PdPtTe2 (11-20) surface (#160), 6.0 Å thick layer by PBE => surface energy σ 0.4 J/m2
LaYO3 (P-3m1), (11-20) surface, 5.6 Å film by MACE-MPA-0 (machine-learned potential) (remark: doubtful: the cell's symmetry or starting geometry may have kept it from a lower structure) => surface energy σ 1.2 J/m2
theta-Al2Cu (100) surface (#140), 12.1 Å thick layer by PBE => surface energy σ 1.3 J/m2
ilmenite-type MgSnO3 (11-20) surface (#148), 10.6 Å thick layer by PBE (remark: doubtful: it includes the strain energy of another functional's geometry) => surface energy σ 1.6 J/m2
ThB12 (Fm-3m), (001) surface, 11.3 Å film by r2SCAN => surface energy σ 3.6 J/m2
LiAlS2 (P3m1), (11-20) surface, 11.3 Å film by revPBE (remark: doubtful: it includes the strain energy of another functional's geometry) => surface energy σ 0.1 J/m2
WMoIn2As2 (100) surface (#12), 9.3 Å thick layer by RPBE (remark: doubtful: it includes the strain energy of another functional's geometry) => surface energy σ -0.3 J/m2
Pt2Si3 (0001) surface (#194), 18.0 Å thick layer by PBEsol => surface energy σ 1.3 J/m2
Ga5P4As (100) surface (#44), 7.9 Å thick layer by MACE-MPA-0 (machine-learned potential) => surface energy σ 0.7 J/m2
SrAgCoAs2 (100) surface (#129), 8.7 Å thick layer by PBE => surface energy σ 0.8 J/m2
NbTaC2 (110) surface (#123), 4.5 Å thick layer by PBE => surface energy σ 1.7 J/m2
PtPb4 (100) surface (#125), 13.4 Å thick layer by PBE (remark: doubtful: it includes the strain energy of another functional's geometry) => surface energy σ 0.5 J/m2
zinc blende AlP (110) surface (#216), 11.6 Å thick layer by PBEsol => surface energy σ 1.0 J/m2
SnSiC2 (11-20) surface (#156), 6.7 Å thick layer by PBE => surface energy σ 1.6 J/m2
TiP-type HfAs (11-20) surface, 3.8 Å thick layer by r2SCAN (remark: doubtful: it includes the strain energy of another functional's geometry) => surface energy σ 1.1 J/m2
PdNiAlBi (110) surface (#31), 10.5 Å thick layer by PBE => surface energy σ 0.8 J/m2
3C-AlN (110) surface, 9.3 Å thick layer by PBEsol => surface energy σ 2.4 J/m2
Co2NiSi6 (11-20) surface (#164), 5.7 Å thick layer by rev-vdW-DF2 (remark: doubtful: it includes the strain energy of another functional's geometry) => surface energy σ 1.8 J/m2
Sc4InN5 (110) surface (#139), 9.0 Å thick layer by PET-OMat-S (machine-learned potential) => surface energy σ 1.0 J/m2
PtPdSi2 (010) surface (#26), 18.0 Å thick layer by PBEsol => surface energy σ 2.2 J/m2
MgZnSe2 (10-10) surface (#186), 3.6 Å thick layer by LDA (remark: doubtful: it includes the strain energy of another functional's geometry) => surface energy σ 0.4 J/m2
PtCu2 (11-20) surface (#164), 4.0 Å thick layer by PBEsol (remark: doubtful: it includes the strain energy of another functional's geometry) => surface energy σ 2.2 J/m2
ZrO2 (Pca21), (100) surface, 7.9 Å film by LDA (remark: doubtful: it includes the strain energy of another functional's geometry) => surface energy σ 1.6 J/m2 [experiment: ZrO2 (monoclinic, P21/c): mean surface energy = 2.9 J/m² (surface enthalpy, hydrated surface, averaged over facets, calorimetry on nanoparticles)]
As3P (10-11) surface (#166), 21.7 Å thick layer by LDA (remark: doubtful: it includes the strain energy of another functional's geometry) => surface energy σ 0.5 J/m2
TaPt3 (100) surface (#59), 9.1 Å thick layer by CHGNet 0.3.0 (machine-learned potential) => surface energy σ 0.8 J/m2
HfTiSi2 (010) surface (#11), 7.3 Å thick layer by SevenNet-l3i5 (machine-learned potential) => surface energy σ 1.9 J/m2
Li2HfO3 (010) surface (#15), 4.5 Å thick layer by MACE-MPA-0+D3(BJ) (machine-learned potential) => surface energy σ 3.0 J/m2
alpha-WO3 (100) surface (#130), 10.7 Å thick layer by PBE => surface energy σ 0.8 J/m2
CdZn2Te3 (P3m1), (11-20) surface, 6.5 Å film by LDA => surface energy σ 0.4 J/m2
rhombohedral Sb (0001) surface, 3.7 Å thick layer by PET-OMAD-S (machine-learned potential) => surface energy σ 0.2 J/m2
MoP4 (C2/c), (001) surface, 5.5 Å film by MACE-MPA-0 (machine-learned potential) => surface energy σ 0.9 J/m2
Ti2NbN3 (I4/mmm), (001) surface, 12.8 Å film by PBEsol => surface energy σ 1.6 J/m2